Simulation summary

| formula | space group | theory | net magnetic moment μ [μB per atom] |
|---|---|---|---|
| VBO4 | I-4 | r²SCAN | 0.0 |
| SrLuCuS3 | Cmcm | r2SCAN+rVV10 | 0.0 |